{"formula": "KGe3Te4", "sg": "Cmmm", "xc": "r2SCAN+rVV10", "net magnetic moment μ [μ_B/atom]": 0.00}
{"formula": "LuAsO4", "sg": "I4_1/a", "xc": "r²SCAN", "net magnetic moment μ [μ_B/atom]": 0.00}